Simulation summary

1. NaPoSeS (I-4m2, No. 119), 1/1 superlattice: PET-MAD-S 1.6 (machine-learned potential) shear modulus (VRH average) 22.18 GPa, VRH-averaged elastic modulus E 57.11 GPa, highest phonon frequency at q = 0 for the cell used in the calculation 244.5 cm-1, Poisson's ratio (Voigt–Reuss–Hill average) 0.288, aggregate compressional wave velocity VP 3.651 km s⁻¹, shear sound speed (polycrystalline) 1.993 km s⁻¹
2. Yb2PdPtSb2 (Pmn21, No. 31), 2/2 superlattice: GGA-PBEsol volume per atom 23.1 Å³ per atom
3. Zr2TeSe (P21/c), 2 + 2 superlattice: r²SCAN volume per atom 22.8 Å³ per atom
4. Co2PtNi3 (Amm2, No. 38): GGA-PBEsol average DOS within approximately ±0.4 eV of the Fermi level 1.225 states/eV per atom, spin polarization near the Fermi level -64.79 %, largest atomic spin magnetic moment 1.789 Bohr magnetons
5. LaYNi2Au (Pmma, No. 51), 2/2 superlattice: PET-OMat-S (machine-learned potential) heat of formation -0.58 eV/atom
6. marcasite osmium dinitride: PET-OMat-S (machine-learned potential) volume per atom 9.2 Å³ per atom
7. ordered Ag2PbSe1.5S1.5 (Cm, No. 8), 1/1 superlattice: MACE-MPA-0 (machine-learned potential) heat of formation -0.12 eV/atom
8. W3Sn (Pm-3n): SCAN reflectance R at λ = 589 nm 54.41 %, real refractive index (589 nm) 4.594, imaginary refractive index (589 nm) 3.002, real refractive index (193 nm) 1.821, imaginary refractive index (193 nm) 2.519
9. ordered Hf0.5Zr0.5NiSi2 (P4mm, No. 99): r2SCAN+rVV10 volume per atom 14.9 Å³ per atom
10. BaLiAgGa (P2/m), 1 + 1 superlattice: r²SCAN heat of formation -0.28 eV/atom
11. Fe2Pt3Ni (P4/mmm, No. 123): r²SCAN volume per atom 13.6 Å³ per atom
12. YbPd2Pt (P4/mmm, No. 123): GGA-PBEsol reflectance R at λ = 589 nm 54.28 %, real refractive index (589 nm) 2.959, imaginary refractive index (589 nm) 3.196, real refractive index (193 nm) 1.416, imaginary refractive index (193 nm) 2.128
13. YAuCd (P4/mmm, No. 123): OFR2 volume per atom 21.6 Å³ per atom
14. Ag4SbBi (F-43m, No. 216): AM05 average DOS within approximately ±0.4 eV of the Fermi level 0.365 states/eV per atom
15. ordered Ba0.5Sr0.5InSnH (Pm, No. 6), 1/1 superlattice: r²SCAN electron effective mass 0.24 m_0
16. HfZrCu2Ga2 (P-6m2), 2 + 2 superlattice: r2SCAN+SOC average DOS within approximately ±0.4 eV of the Fermi level 0.622 states/eV per atom